Calculated properties

formula; space group; system; method; result
NaSi2N3 (010); Cmc2_1; -; r²SCAN; surface energy 1.86 J/m^2
CdK4P2; R-3m; -; r²SCAN; E_f -0.47 eV atom⁻¹
Cu2ZnSnTe2Se2; C2; -; HSE; "calculated direct band gap 0.59 eV; calculated E_g^SOC 0.45 eV"
CdAsP; I212121; (011) surface; r²SCAN; surface energy 0.70 J/m^2